crystal; space group; theory; result
Mg4PBr5; P-62m; PBE+D3(BJ); calculated band gap 2.01 eV
LaRu2As2; I4/mmm; DFT-PBEsol; average volume per atom 18.3 Å³/atom